reduced-density amorphous InGaZnO₄ (ρ = 4.75 g cm⁻³), In atom (bonded to 4 O and 1 H; to 5 O without the defect; 2.29 Å from the defect) at an O vacancy holding one H (charge +1; as H on metal; the missing O was bonded to 3 In; nearest metals In at 2.0 Å, In at 2.2 Å, In at 2.3 Å, Ga at 3.2 Å and Zn at 3.6 Å)
functional: r2SCAN
remark: such values missed their lab check, which had only other elements; a learned potential made the glass
C_Q (e²qQ/h) of ¹¹⁵In: -392 MHz
electric field gradient asymmetry parameter: 0.76